{"formula": "reaction MoH2Cp2* → MoHCp2* + H* on Si-terminated hexagonal MoSi2(10-11)", "xc": "harmonic transition-state theory on r²SCAN+rVV10//rev-vdW-DF2", "remark": "the same calculation in rev-vdW-DF2 missed its lab check on barriers; the surface itself rearranges", "log10 of the backward rate constant in s⁻¹ (300 °C, per site at unit coverages)": 0.1}